Calculated properties

Compound & Space group & Case & Theory & Remark & Result \\
\hline
HF$_{2}$⁻-mediated Ge–O bond scission in the GeO$_{2}$ model cluster GeF$_{3}$-OGe(OH)$_{3}$ in water & - & 3 additional explicit water molecules, 1 M etchant, associative mechanism & r²SCAN-D4/SMD//B3LYP-D4 & this method missed its lab check; the change with temperature is unreliable & log10 of the Eyring rate constant per bond (s⁻¹) at 80 °C and 1 M etchant 5.2 \\
amorphous Ga-Zn oxide (Ga:Zn = 1:2) & - & O atom (bonded to 1 Ga and 3 Zn; 3.92 Å from the defect) at an O vacancy holding two H (charge 0; as two H on metals; the missing O was bonded to 2 Ga and 1 Zn; nearest metals Zn at 1.7 Å, Ga at 2.3 Å, Ga at 2.3 Å, Zn at 3.4 Å and Ga at 3.4 Å) & DFT (r2SCAN) & not checked against measurements; a learned potential made the glass; with the core hole its sign may differ & O 1s binding energy shift in the initial-state approximation, relative to the O mean in the pristine film -0.67 eV; initial-state chemical shift of the O 1s XPS binding energy from the same atom's defect-free value 0.02 eV \\
α-AlF3(01-12) with one added AlF3 unit & - & ligand transfer F* + Zn(CH3)2 → CH3* + ZnF(CH3), which hands CH3 to the added Al atom (originally bonded to 5 F), 1.92 nm² cell & transition-state theory on HSE06-D3(BJ)//r²SCAN+rVV10 & r2SCAN+rVV10 missed its lab check on barriers; the products lie above the transition state & log10 of the rate per vacant site in s⁻¹ for barrier crossing from the gas phase, 1 Torr and 150 °C -4.4; log10 of the rate per vacant site in s⁻¹ for barrier crossing from the gas phase, 1 Torr and 250 °C -3.2; log10 of the rate per vacant site in s⁻¹ for barrier crossing from the gas phase, 1 Torr and 350 °C -2.4; lg(k/s⁻¹) at 150 °C, reactant already adsorbed -2.3; lg(k/s⁻¹) at 250 °C, reactant already adsorbed 0.8; lg(k/s⁻¹) at 350 °C, reactant already adsorbed 2.9 \\
solid Fe(C7H3N2)(C5H5) (C7H3N2 has SMILES N#CC1=CC=CC1=C=[N-]) & - & molecular solid crystallizing in P21/m, primitive cell containing 2 formula units & PBE0-D4//rev-vdW-DF2 & the same calculation in rev-vdW-DF2 missed its lab check on differences between like compounds & static-lattice sublimation energy 108.3 kJ/mol; subl. enthalpy (298 K) 102.6 kJ/mol; D4 dispersion correction to the static sublimation energy 94.8 kJ/mol \\
a free-standing (001) film of 6 cation layers cut from tetragonal (P42/nmc) HfO2 & - & indexed on a 3.6 × 3.6 × 5.2 Å cell, with 1 × (3 O replaced by 2 N) on each face per 25 Å² cell & one-shot HSE06 on r²SCAN+rVV10 orbitals and geometries & not checked against measurements; the film left that phase as it relaxed, and what it became depends on the search; the bare film is only metastable & E$_{sub}$ per 2 N replacing 3 O (bare film reference, NH$_{3}$ source, H$_{2}$O by-product, negative if favorable) 4.669 eV \\
nitrogen vacancy with an added hydrogen atom near the interface of SiO$_{2}$ deposited on the polar faces of GaN & - & Ga-face GaN(0001)/SiO$_{2}$, interface no. 1, 3.9 Å on the GaN side & DFT (r2SCAN) & one site in one model; the passivant doesn't stay bonded at the defect; not checked against measurements & passivation energy ΔE$_{pass}$ w.r.t. molecular H$_{2}$ at E$_{F}$ − E$_{VBM}$ = E$_{g}$/2 in GaN (< 0 if exothermic) 0.19 eV \\
SiO$_{2}$ on (1-100) 4H-SiC & - & C atom (bonded to 1 O at 1.52 Å and 3 Si at 1.89 to 1.93 Å; 2.1 Å from the defect's centre; 0.3 Å into the 4H-SiC from the interface) at interstitial H (charge +1; 1.3 Å into the amorphous SiO2 from the interface) in a stack & HSE06 ΔSCF & atoms' shifts narrowly missed their lab check; one small model of the interface & C 1s XPS peak shift toward higher binding energy relative to the mean line inside defect-free 4H-SiC 2.82 eV \\
gas-phase abstraction reaction of Cl atoms with SiH(CH$_{3}$)$_{3}$ to give Si(CH$_{3}$)$_{3}$ and HCl & - & - & CCSD(T)//ωB97X-D3(BJ) & the same calculation in ωB97M-V missed its lab check on activation energies; the saddle lies below the separated products & ΔH‡(298 K) relative to separated reactants on the doublet surface -50.0 kJ/mol \\
Ge-I & - & Ga–vacancy defect pair (Ga$_\text{Ge}$–V$_\text{Ge}$), at the measured lattice, charge 0, spin 1/2, about Cs symmetry, nucleus: Ge with 4 Ge at 2.45 to 2.48 Å, 5.91 Å from the atom with the most spin, mean of 2 alike & hybrid DFT (HSE06) & sensitive to the k-mesh & N↑ − N↓ in the atom's Voronoi cell 0.029 electrons; s-orbital spin population in the atom's PAW sphere 0.005 electrons; PAW-sphere p spin population of the atom 0.013 electrons \\
MgO & No. 225 & Ga–vacancy defect pair (Ga$_\text{Mg}$–V$_\text{O}$), most stable configuration of each charge state & hybrid DFT (HSE06) & not checked against measurements & defect relaxation volume for q = 0 7.1 Å³ \\
amorphous In-Ga-Zn-O (In:Ga:Zn = 3:2:1) & - & O atom (neighbours Ga at 1.81 Å (which has 4 O), Ga at 1.85 Å (4 O), Zn at 1.96 Å (4 O)), melt-quench model no. 7, without defects, 1 eV smearing, energy calibration from the experimental ZnO peak position & r²SCAN with a full core hole & not checked against measurements; a learned potential made the glass & O K-edge XANES peak height (absolute cross section, peak 1 of 2) 1.15 Mb; oxygen K-edge photoabsorption cross section at peak 2 of 2 0.36 Mb \\
theta-Al2O3 & C2/m & F on O's site next to N on O's site, charge -1, spin 1/2, on the O site with 3 Al at a mean 1.83 Å and the O site with 4 Al at a mean 1.93 Å, about C1 symmetry, nucleus: Al with 3 O at 1.77 to 1.80 Å and 1 F at 1.82 Å, with the most spin & r²SCAN on HSE06 geometries & this charge is never the stable one; the isotropic part lacks core polarization & isotropic component of the aluminum-27 hyperfine interaction 469 MHz; axial part b of the aluminum-27 hyperfine interaction (A∥ = A$_{iso}$ + 2b) 23.2 MHz \\
amorphous In-Ga-Zn-O (In:Ga:Zn = 5:1:3) & - & Zn atom (bonded to 5 O; 3.36 Å from the defect) at an O vacancy holding one H (charge +1; as H on metal; the missing O was bonded to 1 In, 1 Ga and 1 Zn; nearest metals Ga at 1.7 Å, Zn at 1.8 Å, In at 2.3 Å, Zn at 3.4 Å and In at 3.5 Å) & HSE06 on r²SCAN geometries & such values missed their lab check; a learned potential made the glass & ⁶⁷Zn quadrupolar coupling constant C_Q 17.3 MHz \\
non-crystalline Ga-Zn oxide of metal composition Ga:Zn = 5:1 & - & Ga atom (with a share of the trapped electrons; neighbours O at 1.86, 1.89 and 1.91 Å; nearest metal Ga at 2.40 Å; 1.43 Å from the defect) at an O vacancy with one H 2.2 Å away (charge -1; as H on metal; the missing O was bonded to 2 Ga and 1 Zn; the metals nearest to the vacant site are Ga at 1.4 Å, Ga at 1.6 Å, Zn at 2.4 Å, Ga at 2.7 Å and Zn at 3.1 Å) & LAK on r²SCAN geometries & such values missed their lab check; a learned potential made the glass; metals trap two of the electrons; the sign means little, as η is near 1 & quadrupole interaction constant C_Q of the ⁷¹Ga nucleus -16.5 MHz; electric field gradient asymmetry parameter 0.89 \\
OH⁻-mediated Ge–O bond scission in the GeO$_{2}$ model cluster Ge(OH)$_{3}$-OGe(OH)$_{3}$ in water & - & 6 additional explicit water molecules, 1 M etchant, associative mechanism & r²SCAN-D4/SMD//B3LYP-D4 & this method missed its lab check & ΔG‡(25 °C, largest rise from reactants or any earlier minimum) 23.0 kJ/mol; log10 of the Eyring rate constant per bond (s⁻¹) at 25 °C and 1 M etchant 8.8 \\
cubic diamond (C) & - & Al–S defect pair (Al$_\text{C}$–S$_\text{C}$), q = 0, S = 1/2, approximate Cs symmetry & PBEsol on HSE06 geometries & - & total spin population on the Al atoms 0.01 electrons; total spin population on the C atoms 0.71 electrons; total spin population on the S atoms 0.28 electrons \\